DFT results

| Crystal | Symmetry | Case | Functional | Cubic anharmonicity of the forces at classical thermal amplitudes as a percentage of the harmonic term | Percent 4-phonon contribution to τ⁻¹ of heat-carrying phonons | Coherence contribution to lattice thermal conductivity in percent |
|---|---|---|---|---|---|---|
| Gd$_3$MgAlS$_7$ | P6$_3$, hexagonal | 600 K | r2SCAN | 24 | 11 | 25 |
| lithium permanganate (LiMnO$_4$) | Cmcm, orthorhombic | 300 K | r2SCAN | 14 | 24 | 16 |
| CuF3 | P6322 | at 300 K | r2SCAN | 18 | 6 | 1 |
| L12 MnPt$_3$ | - | 300 K | r2SCAN | 15 | 6 | 2 |
| MgAlCrO4 | Imma | at 300 K | r2SCAN+U | 13 | 2 | 1 |
| HfAuAl | F$\bar{4}$3m, cubic | 300 K | r2SCAN | 14 | 9 | 0.00 |
| V$_3$Se$_4$ | C2/m, monoclinic | 300 K | r2SCAN | 17 | 4 | 2 |
| nickel niobate (NiNb$_2$O$_6$) | Pbcn, orthorhombic | 600 K | r2SCAN+U | 20 | 7 | 24 |